{"formula": "carbon diselenide", "sg": "#64", "case": "under 3 GPa pressure", "xc": "HSE06+D3", "crystal density [g/cc]": 3.914, "avg. NN distance r_NN [angstrom]": 1.686, "shortest interatomic distance involving C [angstrom]": 1.686}
{"formula": "Cd3MgS2Se2", "sg": "#65", "case": "-0.5% axial strain in the [010] direction", "xc": "HSE06", "calculated direct band gap [eV]": 0.633}
{"formula": "Ba4Bi2S", "sg": "#139", "case": "under 3 GPa pressure", "xc": "HSE06", "cell length a [angstrom]": 5.658, "unit-cell parameter c [angstrom]": 17.91, "crystal density [g/cc]": 5.787, "avg. NN distance r_NN [angstrom]": 3.091, "minimum first-shell distance around Bi [angstrom]": 3.396, "maximum first-shell Bi–neighbour separation r_max [angstrom]": 4.080}
{"formula": "ZrPt3Ge2Si2", "sg": "Pm", "xc": "MACE-MPA-0 (machine-learned potential)", "remark": "without LO-TO splitting", "highest phonon wavenumber at q = 0 (without LO–TO splitting) [cm⁻¹]": 339}
{"formula": "Ni5CuSb2", "sg": "#166", "case": "R-3m-ordered, unlike-pair fraction 50%", "xc": "PBEsol", "volume per atom [A^3/atom]": 13}
{"formula": "ordered PbS0.25Se0.75", "sg": "#65", "xc": "r²SCAN", "volume per atom [A^3/atom]": 29}
{"formula": "Lu3ScSb4", "sg": "#221", "case": "-3% axial strain in the [111] direction", "xc": "rMS-RPBEl", "tension-positive uniaxial stress [GPa]": -1.325}
{"formula": "NaCl-type cadmium monosulfide", "case": "under biaxial strain of +3.6% in the (111) plane, other dimensions fixed", "xc": "PBEsol", "strain-induced change in total energy [meV per atom]": 27.91, "⟨σ_∥⟩ (tension positive) [GPa]": 5.811}